We ran SevenNet-l3i5 (machine-learned potential) on a neutral vacancy on the Br sublattice in a sheet of hafnium nitride bromide (24-atom cell, from the pure elements) and found that its formation energy is 2.70 eV. We ran DFT (PBEsol) on a neutral Ta-on-Hf antisite in HfTaNbC3 in I4mm (30-atom cell, from the pure elements) and found that its formation energy is 0.54 eV. When a neutral vacancy on the Si sublattice in Si₂CN₄ in Aea2 (28-atom cell, from the pure elements) is calculated with DFT (PBEsol), the formation energy is 12.07 eV. We ran MACE-MPA-0 (machine-learned potential) on neutral Li on the Pb site (next to 13 Li and 1 Pb) in Li₇Pb₂ in Cmmm (36-atom cell, Pb-rich) and found that its formation energy is 1.51 eV. When a neutral Mg self-interstitial in hcp elemental magnesium in P6₃/mmc (36-atom cell, from the pure elements) is calculated with vdW-DF (remark: doubtful: it includes the strain energy of another functional's geometry), the formation energy is 2.63 eV. We ran DFT (PBE) on a neutral vacancy on the Zn sublattice in Ni₂Zn₃Si in Fd3̄m (24-atom cell, from the pure elements) and found that its formation energy is 1.21 eV. We ran vdW-DF on a neutral vacancy on the Mg sublattice (site 1 of 3) in MgCdSSe in Pmm2 (24-atom cell, from the pure elements) (remark: doubtful: it includes the strain energy of another functional's geometry) and found that its formation energy is 4.32 eV. When a neutral Li interstitial defect in tungsten(IV) sulfide in P6₃/mmc (24-atom cell, W-rich) is calculated with PBE+D3(BJ), the formation energy is -0.39 eV.